{"formula": "NaTl2In3Cl6", "sg": "C2/m, monoclinic", "xc": "r²SCAN+rVV10 shifted to the HSE06 gap", "calculated E_onset − E_g [eV]": 0.27, "photon energy at which the direct absorption coefficient reaches 10 μm⁻¹ [eV]": 2.81, "direct absorption coefficient at 589 nm [per μm]": 0.00, "limiting efficiency of a 0.5-micrometre-thick solar cell based on the direct absorption spectrum [%]": 13.5}
{"formula": "PdSnSe3", "sg": "C2/m, monoclinic", "xc": "r²SCAN+rVV10 shifted to the HSE06 gap", "calculated E_onset − E_g [eV]": 0.40, "photon energy at which the direct absorption coefficient reaches 10 μm⁻¹ [eV]": 2.34, "direct absorption coefficient at 589 nm [per μm]": 3.0, "limiting efficiency of a 0.5-micrometre-thick solar cell based on the direct absorption spectrum [%]": 19.3}